Computed values

compound  system  theory  remark  initial-state In 1s binding-energy shift (relative to its element's mean in the defect-free film) [eV]  initial-state In 1s binding-energy shift (relative to the same atom without the defect) [eV]
amorphous In-Zn oxide (In:Zn = 2:1)  In atom (bonded to 5 O; to 6 O without the defect; 2.38 Å from the defect) at an O vacancy (charge +2; the missing O was bonded to 2 In and 2 Zn; nearest metals Zn at 2.1 Å, In at 2.4 Å, Zn at 2.5 Å, In at 2.7 Å and In at 3.2 Å)  r²SCAN  not checked against measurements; a learned potential made the glass; without the cell's charged background, about 0.2 eV higher per unit of positive charge; with the core hole its sign may differ  0.29  0.59